r2SCAN+D3(BJ) run on CaRhSiN (No. 129), (100)-oriented surface, thickness t = 5.8 Å finished: DOS within ~0.2 eV of E_F = 0.304 states/eV per atom
hybrid DFT (HSE06) run on ZrCoGe (No. 129) finished: DOS within ~0.2 eV of E_F = 0.538 states/eV per atom